Simulation summary

Crystal & System & Functional & Remark & Initial-state ΔBE(In 1s) vs. the In mean in the defect-free film [eV] & ΔEB(In 1s, initial state) with respect to the same site in the defect-free cell [eV] \\
\hline
amorphous InGaZnO4 with a low mass density of 5.53 g cm⁻³ & In atom (with a share of the trapped electrons; neighbours O at 2.12, 2.18, 2.25 and 2.41 Å; nearest metal In at 2.84 Å; 1.97 Å from the defect) at an O vacancy holding one H (charge -1; as H on metal; the missing O was bonded to 4 In; nearest metals In at 1.9 Å, In at 2.0 Å, In at 2.5 Å, In at 2.7 Å and Ga at 3.6 Å) & r²SCAN & not checked against measurements; a learned potential made the glass; metals trap two of the electrons, and in HSE06 such forms are almost never as stable as charge +1; includes a lasting rearrangement of the glass; without the cell's charged background, about 0.2 eV higher per unit of positive charge; with the core hole its sign may differ & 0.18 & -0.04 \\